Calculated properties

DFT (PBEsol) predicts that SrCaCd4P4 [C2/m] has a formation energy per atom of -0.59 eV atom⁻¹.
DFT-LDA predicts that IrCuAl2 [P4/mmm] has a formation energy per atom of -0.61 eV atom⁻¹.
DFT (PBEsol) gives IrRhAl2 [P4/mmm] a formation energy per atom of -1.01 eV atom⁻¹.
DFT-LDA gives TaNbC [P3m1] (m/n superlattice, m = 1, n = 1) a formation energy per atom of -0.59 eV atom⁻¹.
DFT (r2SCAN) predicts that TaRuCo2 [P4/mmm] has a formation energy per atom of -0.11 eV atom⁻¹.
DFT (r2SCAN) predicts that Ta2TiCN2 [P-6m2] has a formation energy per atom of -1.08 eV atom⁻¹.
DFT (PBEsol) predicts that Mg4Ni3AgSb4 [P-43m] has a formation energy per atom of -0.39 eV atom⁻¹.
PET-OMAD-S (machine-learned potential) gives SrCu2Si2 [I4/mmm] a formation energy per atom of -0.40 eV atom⁻¹.
DFT (PBE) gives In2GaN3 [P-3m1] a formation energy per atom of 0.26 eV atom⁻¹.
DFT (r2SCAN) gives Pb4TeSe3 [Pm-3m] a formation energy per atom of -0.61 eV atom⁻¹.
DFT (PBE) gives NiCuAl2 [P4/mmm] a formation energy per atom of -0.44 eV atom⁻¹.
revPBE predicts that HfTi3N4 [Pm-3m] (remark: doubtful: it includes the strain energy of another functional's geometry) has a formation energy per atom of -1.74 eV atom⁻¹.
PW91 gives MoGeSi [Fdd2] (remark: doubtful: it includes the strain energy of another functional's geometry) a formation energy per atom of -0.12 eV atom⁻¹.
PET-OMAD-S (machine-learned potential) predicts that Zn4SeS3 [P-43m] has a formation energy per atom of -0.78 eV atom⁻¹.
rev-vdW-DF2 predicts that AlB3N4 [P-43m] has a formation energy per atom of -1.15 eV atom⁻¹.
DFT (r2SCAN) gives WGeSi [I4mm] a formation energy per atom of -0.06 eV atom⁻¹.